Calculated properties

Formula & Symmetry & System & Method & Work function [eV] \\
\hline
Ca1 Mg3 Zn1 & P2$_{1}$/m & (010)-oriented surface, 8.5 Å slab & BEEF-vdW & 3.51 \\
Mg8 Ni1 Pt2 & C2/m & (110)-oriented surface, 8.5 Å slab & WC & 3.11 \\
As1 P1 Rh1 & P2$_{1}$ & (001)-oriented surface, 13.7 Å slab & rSCAN & 5.12 \\
CaMgLa2 & P4/mmm & (110) surface, 5.7 Å film & MVS & 3.09 \\